Computed values

Calculations on the substitutional In-Rh pair (both on Cu sites) in copper [Fm3̄m] (periodic simulation cell of 108 sites) with r2SCAN meta-GGA (remark: not checked against measurements; only an order of magnitude, with no vibrational entropy) yield a log10 of the equilibrium association constant K = [XY]/([X][Y]) in dilute solution at 100 °C (pair and free-solute concentrations per host atom) of 3.0 and a log10 of the equilibrium association constant K = [XY]/([X][Y]) in dilute solution at 400 °C (pair and free-solute concentrations per host atom) of 2.3.